crystal  symmetry  case  method  remark  work function [eV]
Ca4Au5In (1 1 0)  P4/mmm  7.6 Å film  DFT (PBEsol)  -  3.21
CoPdNi4 (11-20)  P3m1  3.8 Å film  HSEsol  doubtful: the run may have ended in a false, metastable or unconverged electronic or spin state  4.36